Compound, Space group, Functional, Result
Ra2Cu2PuS5, C2/m, r2SCAN+rVV10, mean Bader effective charge QB of Ra 1.51 e; mean Bader effective charge QB of Cu 0.48 e; mean Bader effective charge QB of Pu 1.87 e; mean Bader effective charge QB of S -1.17 e
Tl3Cd2F7, "I4/mmm, #139", r²SCAN, mean Bader effective charge QB of Tl 0.88 e; mean Bader effective charge QB of Cd 1.49 e; mean Bader effective charge QB of F -0.80 e
CaLa7Sc8O24, "Pm, #6", r²SCAN, mean Bader effective charge QB of Ca 1.61 e; mean Bader effective charge QB of La 2.13 e; mean Bader effective charge QB of Sc 2.07 e; mean Bader effective charge QB of O -1.38 e
CsYP2Se7, "C2, #5", r2SCAN+rVV10, mean Bader effective charge QB of Cs 0.84 e; mean Bader effective charge QB of Y 1.95 e; mean Bader effective charge QB of P 0.53 e; mean Bader effective charge QB of Se -0.55 e
LiCO2Br, Pmmn, r2SCAN+rVV10, mean Bader effective charge QB of Li 0.92 e; mean Bader effective charge QB of C 2.40 e; mean Bader effective charge QB of O -1.23 e; mean Bader effective charge QB of Br -0.86 e
ZrTi2Ga, "P2/m, #10", r²SCAN, mean Bader effective charge QB of Zr 0.86 e; mean Bader effective charge QB of Ti 0.28 e; mean Bader effective charge QB of Ga -1.43 e
Rb3K3Se4S2, "P-62m, #189", r2SCAN+rVV10, mean Bader effective charge QB of Rb 0.78 e; mean Bader effective charge QB of K 0.81 e; mean Bader effective charge QB of Se -0.79 e; mean Bader effective charge QB of S -0.81 e
Mo6Fe3RhN2, P21, r²SCAN, mean Bader effective charge QB of Mo 0.69 e; mean Bader effective charge QB of Fe -0.02 e; mean Bader effective charge QB of Rh -0.98 e; mean Bader effective charge QB of N -1.54 e